First-principles data

Compound & Space group & Method & Result & experiment \\
\hline
AlO(OH) & No. 31 & r2SCAN & high-frequency relative permittivity 3.01; minimum optical phonon frequency at q = 0 286 cm^-1; max. Gamma-point phonon frequency (incl. LO/TO splitting) 2880 cm^-1 & - \\
AgBr & No. 65 & r2SCAN & high-frequency relative permittivity 5.36; wavenumber of the softest optical phonon -19 cm^-1; max. Gamma-point phonon frequency (incl. LO/TO splitting) 139 cm^-1 & AgBr (Fm-3m): electronic permittivity = 4.6 (from n squared) \\
CdGeO$_3$ ilmenite & - & r2SCAN & high-frequency relative permittivity 4.21; minimum optical phonon frequency at q = 0 114 cm^-1; max. Gamma-point phonon frequency (incl. LO/TO splitting) 704 cm^-1 & - \\
schiavinatoite (NbBO$_4$) & - & r2SCAN & high-frequency relative permittivity 5.47; minimum optical phonon frequency at q = 0 150 cm^-1; max. Gamma-point phonon frequency (incl. LO/TO splitting) 1143 cm^-1 & - \\
HfOBr$_2$ & No. 71 & r2SCAN & high-frequency relative permittivity 3.90; minimum optical phonon frequency at q = 0 -80 cm^-1; max. Gamma-point phonon frequency (incl. LO/TO splitting) 788 cm^-1 & - \\
TlPb$_2$Se$_2$Cl & No. 139 & r2SCAN & high-frequency relative permittivity 10.43; minimum optical phonon frequency at q = 0 -6 cm^-1; max. Gamma-point phonon frequency (incl. LO/TO splitting) 164 cm^-1 & - \\
RbBO$_2$ & No. 227 & r2SCAN & high-frequency relative permittivity 3.19; wavenumber of the softest optical phonon 172 cm^-1; max. Gamma-point phonon frequency (incl. LO/TO splitting) 985 cm^-1; width of the negative-permittivity region between 770 and 1250 cm⁻¹ 111 cm^-1 & - \\
SrPbO$_2$ & No. 11 & r2SCAN & high-frequency relative permittivity 4.56 & - \\